Calculated properties

chalcopyrite P$_{2}$SiZn, Ir-on-Si substitution, 1/10 substitution by r2SCAN+D3(BJ)-ATM → net spin moment of the cell 1 μB, largest spin moment on one atom 0.282 μB
B$_{2}$ClF$_{9}$Ni$_{2}$ [P1], two widely spaced dopants by rVV10 (remark: not the ground state) → net spin moment of the cell 8 μB, largest spin moment on one atom 1.740 μB
BrFeO [P2/c], neutral Br interstitial, 24 atoms per supercell by vdW-DF-cx (remark: doubtful: the cell, or its vacuum, may be too small for this result) → net spin moment of the cell 0.014 μB
HfMoO$_{6}$V$_{2}$ [R3], Ti-on-vanadium substitution (site 1 of 2), 1/8 substitution by vdW-DF-C09 (remark: doubtful) → net spin moment of the cell 7 μB, largest spin moment on one atom 1.970 μB